- InNaS2 [#166]: an optimally tuned hybrid with spin-orbit coupling calculated band gap 3.24 eV [experiment: band gap = 2.3 eV]
- hafnium trisulfide (HfS3) [#11]: G0W0 with spin-orbit coupling calculated band gap 2.34 eV [experiment: optical gap = 2.8 eV (ZrSe3 type, optical absorption)]
- cesium peroxide (Cs2O2) [#71]: HSE06 calculated band gap 3.14 eV
- Pt3Ru [#123]: r2SCAN calculated band gap 0.00 eV